r2SCAN+D4 predicts that C4OS5 (space group Pc) (at 8 GPa) has a m_e* of 1.49 m0. DFT (PBEsol) gives hexagonal In1 N2 Sn3 (space group P63/mmc, hexagonal) (at 16 GPa) a calculated band gap of 0.00 eV. r2SCAN meta-GGA predicts that tetragonal diplatinum silicide (space group I4/mmm, tetragonal) (+2% uniaxial strain along [110], other dimensions held) has a density of states within about 0.2 eV of the Fermi energy of 0.261 states/eV per atom, an average electron speed at the Fermi level of 10.27 10⁵ m/s, a strain energy per atom of 8.256 meV atom⁻¹ and a σ (uniaxial, tension positive) of 8.181 GPa. r2SCAN meta-GGA gives hexagonal N2 Pb1 Ti4 Zn1 (space group P-6m2, hexagonal) (+0.8% biaxial strain in the (0001) plane) an atomic volume of 14.2 A^3/atom.